Simulation summary

Q: What does r²SCAN give for Mg2IrCu (space group Fm-3m)?
A: The L* (CIELAB colour) is 85, the a* (CIELAB colour) is 0.00, the b* is 9 and the chroma C* is 9.

Task: estimate the r2SCAN+U result for EuCu(CO3)2 (space group C2/c).
Answer: total magnetic moment per atom 0.6 μB per atom

Q: What does r2SCAN+rVV10 give for C6H14N8NiO2 (space group P21/c)?
A: The m_e* (33° from a*) is 1.1 m_e, the electron mass parallel to the b-axis is 3.5 m_e and the electron effective mass along a direction 14° from [10−1] is 4.4 m_e.

Q: What does r²SCAN give for Pd3Pt2Sb2 (space group C2/m)?
A: The width of the energy range where the principal components of Re ε differ in sign is 0.00 eV and the mean interband ε″ (800–2500 nm) is 37.

Task: estimate the r²SCAN result for CaAg3Al (space group P63/mmc).
Answer: width of the energy range where the principal components of Re ε differ in sign 0.00 eV and mean interband ε″ (800–2500 nm) 45

Task: estimate the r²SCAN result for BaSrIn2Sn2 (space group P63/mmc).
Answer: maximum ρλ over the transport axes 206 ×10⁻¹⁶ Ω m²

Q: What does r²SCAN give for KSrPuO4 (space group Cm)?
A: The Pu–O nearest-neighbor distance is 1.97 angstrom, the Sr–O nearest-neighbor distance is 2.45 angstrom and the K–O nearest-neighbor distance is 2.52 angstrom.

Task: estimate the r²SCAN result for Al6Am4O12Te (space group I-43m).
Answer: principal component of the electric field gradient at the aluminum site 0.93 ×10²¹ V/m², quadrupole asymmetry parameter for aluminum 0.00, size of the Al NMR quadrupolar coupling C_Q 3.31 MHz, highest pure quadrupole resonance frequency of aluminum 0.992 MHz, principal component of the electric field gradient at the oxygen site 2.38 ×10²¹ V/m² and quadrupole asymmetry parameter for oxygen 0.25

Task: estimate the r2SCAN+rVV10 result for PdTe2Se2 (space group C2/m).
Answer: formation enthalpy -0.1 eV atom⁻¹

Task: estimate the r2SCAN+rVV10 result for FrDyCdSe3 (space group Cmcm).
Answer: density of states effective mass for electrons 0.26 m_e, N_C (300 K) 3.3e+18 cm⁻³, energy difference between the first and second conduction bands 0.24 eV, effective hole mass 0.80 m_e, hole density-of-states effective mass 1.2 m_e and N_v at 300 K 3.5e+19 cm⁻³

Q: What does r2SCAN+rVV10 give for Na2UPu2S6 (space group C2/m)?
A: The avg. Bader charge (Na) is 0.87 e, the avg. Bader charge (U) is 2.11 e, the avg. Bader charge (Pu) is 1.81 e and the avg. Bader charge (S) is -1.24 e.

Task: estimate the r²SCAN result for Ta2Nb5V (space group I4/mmm).
Answer: avg. Bader charge (Ta) -0.15 e, avg. Bader charge (Nb) 0.01 e and avg. Bader charge (V) 0.25 e

Q: What does r²SCAN give for EuThSi2O7 (space group C2)?
A: The Si–O nearest-neighbor distance is 1.62 angstrom, the Th–O nearest-neighbor distance is 2.31 angstrom and the Eu–O nearest-neighbor distance is 2.44 angstrom.

Q: What does r²SCAN give for Tl2FePuO8 (space group P-1)?
A: The average electron effective mass is 0.53 m_e.

Q: What does r²SCAN give for MgNbRhZn (space group F-43m)?
A: The L* (CIELAB colour) is 84, the a* (CIELAB colour) is 1, the b* is 5 and the chroma C* is 5.

Q: What does r²SCAN give for SrP6N12H4 (space group Fmm2)?
A: The average Bader volume of Sr is 17.7 Å^3, the average Bader volume of P is 3.4 Å^3, the average Bader volume of N is 16.4 Å^3 and the average Bader volume of H is 3.1 Å^3.